First-principles data

r²SCAN+rVV10 run on rhombohedral FeMoF6 [R-3] finished: density ρ = 4.37 g/cm^3, ΔE vs. competing phases = -38 meV per atom, cohesive energy = 4.69 eV/atom
HSE06 run on triclinic KHB2O4 [P1] finished: volume = 13 Å^3/atom
HSE06 run on hexagonal ordered Ga0.5Al0.5Te [P6_3mc] finished: calculated electronic band gap = 1.4 eV
PBE run on hexagonal LaRhIn [P-62m] finished: heat of formation = -0.7 eV/atom
r2SCAN run on ThNi4Al [Cmmm] finished: heat of formation = -0.5 eV/atom
r2SCAN run on tetragonal ThIn [P4/mmm] finished: heat of formation = -0.4 eV/atom
r2SCAN run on Ti5Ni3 [I4/mcm] finished: volume = 14 Å^3/atom
PBE run on rhombohedral RbGd3Cu2O6 [R-3m] finished: volume = 17 Å^3/atom